crystal  case  method  remark  enthalpy of reaction at 298 K [eV]
reaction Cu(P(CH3)3)Cp(g) + 9/2 [AlH(CH3)2]2(g) → CuAl2(s) + AlCp(g) + 6 Al(CH3)3(g) + P(CH3)3(g) + 9/2 H2(g)  -  ωB97M-V with measured sublimation enthalpies and rev-vdW-DF2's formation energy of the solid  this method missed its lab check  2.67
reaction Ru(cymene)(chd)(g) + 5 HCHO(g) → Ru(s) + 8 C2H2(g) + 5 CO(g) + 8 H2(g)  chd: 1,3-cyclohexadiene, cymene: p-cymene  CCSD(T) with measured sublimation enthalpies  -  17.72
reaction IrCl(CO)3(g) + 1/2 SiH(CH3)3(g) → Ir(s) + 1/2 SiCl(CH3)3(g) + 3 CO(g) + 1/2 HCl(g)  -  ωB97M(2) with measured sublimation enthalpies  the same calculation in ωB97M-V missed its lab check  1.28
the reaction Rh(CH2CHCHCH2)Cp(g) + 18 H2O(g) → Rh(s) + 9 CO2(g) + 47/2 H2(g)  -  ωB97M(2) with measured sublimation enthalpies  the same calculation in ωB97M-V missed its lab check  5.90
net reaction MoCl4 → Mo + 2 Cl2 (solid Mo, gas-phase MoCl4 and Cl2)  -  ωB97M-V with measured sublimation enthalpies  this method missed its lab check  3.29
reaction 3 Rh(acac)(CO)2(g) + 8 SiH2I2(g) → Rh3Si4(s) + 4 SiI4(g) + 3 CH3CCH(g) + 3 CH2CO(g) + 6 CO(g) + 13/2 H2(g) + 3 H2O(g)  acac: acetylacetonate  ωB97M(2) with measured sublimation enthalpies and rev-vdW-DF2's formation energy of the solid  the same calculation in ωB97M-V missed its lab check  5.13
overall reaction RuCl2(CO)3(g) + 8 Al(CH3)3(g) = RuAl6(s) + 2 AlCl(g) + 3 CO(g) + 24 CH3(g)  -  ωB97M-V with measured sublimation enthalpies and rev-vdW-DF2's formation energy of the solid  this method missed its lab check  41.51
overall reaction Ti(C6H6)2(g) + 4 SiHCl3(g) = TiSi2(s) + 2 C6H6(g) + 2 SiCl4(g) + 4 HCl(g)  -  ωB97M-V with measured sublimation enthalpies and rev-vdW-DF2's formation energy of the solid  this method missed its lab check  0.54
the reaction WF6(g) + 3/2 SiH3CH3(g) → W(s) + 3/2 SiF4(g) + 9/4 H2(g) + 3/2 CH3(g)  -  ωB97M-V with measured sublimation enthalpies  this method missed its lab check  -3.07
reaction 5 Al(C2H5)3(g) + 4 Ti(CH3)Cl3(g) → TiAl(s) + 4 Al(C2H5)2(CH3)(g) + 3 TiCl4(g) + 7/2 C2H4(g) + 7/2 C2H6(g)  -  ωB97M(2) with measured sublimation enthalpies and rev-vdW-DF2's formation energy of the solid  the same calculation in ωB97M-V missed its lab check  -0.67
the reaction 2 Ru(dmbd)(CO)3(g) + Si3H8(g) → Ru2Si3(s) + 6 C2H2(g) + 6 CO(g) + 8 H2(g)  dmbd: 2,3-dimethylbutadiene  CCSD(T) with measured sublimation enthalpies and rev-vdW-DF2's formation energy of the solid  -  12.96
reaction Al(CH3CH(CH2)CH3)3(g) + Rh(acac)(CO)2(g) → RhAl(s) + CH3CCC(CH3)O(g) + 3 CH3C(CH2)CH3(g) + 2 CO(g) + H2(g) + H2O(g)  acac: acetylacetonate  ωB97M-V with measured sublimation enthalpies and rev-vdW-DF2's formation energy of the solid  this method missed its lab check  1.85
overall reaction TaI5(g) + (13/4) SiH2Cl2(g) = TaSi2(s) + (5/4) SiI4(g) + (13/2) HCl(g)  -  ωB97M(2) with measured sublimation enthalpies and rev-vdW-DF2's formation energy of the solid  the same calculation in ωB97M-V missed its lab check  3.39
the reaction Ir(EtCp)(cod)(g) + AlI3(g) + 9/2 H2(g) → IrAl(s) + 15/2 C2H4(g) + 3/2 I2(g)  cod: 1,5-cyclooctadiene  ωB97M(2) with measured sublimation enthalpies and rev-vdW-DF2's formation energy of the solid  the same calculation in ωB97M-V missed its lab check  4.75
reaction 5/2 [Al(N(CH3)2)3]2(g) + [NiCl2]2(g) → Ni2Al3(s) + 2 Al(N(CH3)2)Cl2(g) + 13/2 HN(CH3)2(g) + 13/2 CH3NCH2(g)  -  ωB97M(2) with measured sublimation enthalpies and rev-vdW-DF2's formation energy of the solid  the same calculation in ωB97M-V missed its lab check  8.00
reaction 3 IrCp(CO)2(g) + 10 SiH3Cl(g) → Ir3Si5(s) + 3 CpH(g) + 5 SiCl2(g) + 6 CO(g) + 27/2 H2(g)  -  ωB97M-V with measured sublimation enthalpies and rev-vdW-DF2's formation energy of the solid  this method missed its lab check  3.46